Calculated properties

We ran PBEsol on Si: silicon with 2 Si and 1 Sn added, structure 348860 and found that its energy relative to the starting structure is -1.80 eV.